Within r2SCAN+U shifted to the HSE06 gap, CrP2O7 (P21/c) is found to have a n_∞ of 1.99, an electronic contribution to the dielectric constant of 3.97, a 589 nm refractive index of 2.43, a long-wavelength birefringence of 0.296, a birefringence at a wavelength of 589 nm of 0.709 and a photon energy at which the direct absorption coefficient reaches 1 μm⁻¹ of 2.23 eV.
Within DFT-r2SCAN, PbAl2Sb2O7 (R32) is found to have a hole eff. mass (ab plane) of 1.1 m₀ and a c-axis hole effective mass of 0.79 m₀.
La6Al7 (R-3m) was studied in DFT-r2SCAN, where its distance between nearest aluminum atoms equals 2.87 angstrom and its distance between nearest lanthanum atoms equals 3.08 angstrom.
Ag7Pd5Ba (Imm2) was studied in DFT-r2SCAN, where its unscreened plasma energy of the conduction electrons equals 3.84 eV, its minimum principal-axis bare plasma energy ħω_p,min equals 3.56 eV, its lowest volume plasmon energy E_p equals 7.56 eV, its −Re(ε)/Im(ε) at a wavelength of 633 nm equals 0.36, its fraction of incident sunlight absorbed by an opaque specimen equals 38 % and its light transmittance τ_v of a 10 nm layer equals 34 %.
Within DFT-r2SCAN, NbLa6O12 (R-3) is found to have a nearest-neighbour Nb–O distance of 2.02 angstrom and a nearest-neighbour La–O distance of 2.34 angstrom.
Co2MnSe4 (C2/m) was studied in DFT-r2SCAN, where its calculated band gap E_g equals 0.00 eV.
PtPdTi2 (P4/mmm) was studied in DFT-r2SCAN, where its atomic volume equals 15.4 Å^3/atom.
Y6GaS5 (C2/m) was studied in DFT-r2SCAN, where its single-crystal elastic constant C44 equals 74.5 GPa, its single-crystal elastic constant C55 equals 74.4 GPa, its single-crystal elastic constant C66 equals 56.5 GPa, its single-crystal elastic constant C15 equals -23.7 GPa, its single-crystal elastic constant C25 equals 23.8 GPa and its single-crystal elastic constant C35 equals 0.8 GPa.